Task: estimate the r2SCAN result for Pd3In (space group Pm-3m).
Answer: single-crystal elastic constant C11 182 GPa, single-crystal elastic constant C12 150 GPa and single-crystal elastic constant C44 69.3 GPa

Q: What does r2SCAN+rVV10 give for LiGaBr3 (space group P2_1/m)?
A: The slope of Eg versus pressure is 34.4 meV/GPa, the computed dE_g/d ln V is -0.63 eV, the computed derivative of the smallest direct gap with respect to ln V is -0.69 eV and the K is 18.2 GPa.

Task: estimate the HSE06 result for V4O9 (space group Pnma).
Answer: computed band gap 0.00 eV

Q: What does r2SCAN give for Hf7P4 (space group C2/m)?
A: The number of electrons in occupied 5d states per Hf atom is 3.2, the DOS-weighted average of E − EF over occupied Hf 5d states is -2.38 eV, the number of electrons in occupied 3p states per P atom is 3.7 and the DOS-weighted average of E − EF over occupied P 3p states is -4.28 eV.

Task: estimate the r2SCAN result for BaCaLa2In4 (space group R-3m).
Answer: ⟨ε2^inter⟩ (800–2500 nm) 28

Task: estimate the r2SCAN result for tau-MnAl (space group P4/mmm).
Answer: logarithmic derivative of the magnetic moment with respect to volume 1.03 and K 95.3 GPa

Q: What does r2SCAN give for Ti8GeBi2 (space group C2/m)?
A: The main component Vzz of the EFG tensor at Ge is -4.88 ×10²¹ V/m², the asymmetry parameter η of the Ge EFG tensor is 0.99, the unsigned quadrupole coupling constant (QCC) of Ge is 23.1 MHz, the highest pure quadrupole resonance frequency of germanium is 3.53 MHz, the main component Vzz of the EFG tensor at Bi is -8.20 ×10²¹ V/m² and the asymmetry parameter η of the Bi EFG tensor is 0.94.

Q: What does r2SCAN give for Sr4SbTe2Br (space group I4/mmm)?
A: The r2SCAN gap without SOC is 1.40 eV.

Q: What does r2SCAN give for Y3MgZn (space group Cmcm)?
A: The nearest-neighbour Y–Zn distance is 3.14 Å and the nearest-neighbour Y–Mg distance is 3.17 Å.

Task: estimate the r2SCAN result for Sr2La3NpN6 (space group C2/m).
Answer: effective hole mass mh parallel to [10−1] 3.5 m0, effective hole mass mh parallel to [101] 8.1 m0 and hole effective mass along the b axis 19 m0

Task: estimate the r2SCAN shifted to the HSE06 gap result for Sr2H3B5O11 (space group C2).
Answer: long-wavelength index of refraction 1.61, electronic contribution to the dielectric constant 2.59, refractive index at 589 nm 1.62, zero-frequency electronic birefringence Δn(0) 0.044, refractive-index anisotropy at 589 nm 0.045 and Vd 85

Q: What does r2SCAN give for MgNi4P3 (space group P4/mmm)?
A: The mean atoms-in-molecules (AIM) charge on Mg is 1.68 e, the mean atoms-in-molecules (AIM) charge on Ni is 0.05 e and the mean atoms-in-molecules (AIM) charge on P is -0.63 e.